1. V2MgCuO6 [C2, no. 5]: r2SCAN+U mean atomic volume 10.8 Å³ per atom
2. WV2O7 [P-1, no. 2]: r2SCAN+U+rVV10 mean atomic volume 10.8 Å³ per atom
3. CoInTeO5 [P3]: r2SCAN+U+rVV10 mean atomic volume 12.4 Å³ per atom
4. CaFe2C4O12 [P-1, no. 2]: r2SCAN+U mean atomic volume 11.1 Å³ per atom
5. CrMgCuLiO4 [P2/m, no. 10]: r2SCAN+U mean atomic volume 9.2 Å³ per atom
6. MgHg2CoTe4 [I-42m]: r2SCAN meta-GGA mean atomic volume 32.7 Å³ per atom
7. SnFeLaO5 [P21, no. 4]: r2SCAN+U+rVV10 mean atomic volume 13.1 Å³ per atom
8. La2CuTiO6 [C2/c]: HSE06 hybrid DFT mean atomic volume 12.1 Å³ per atom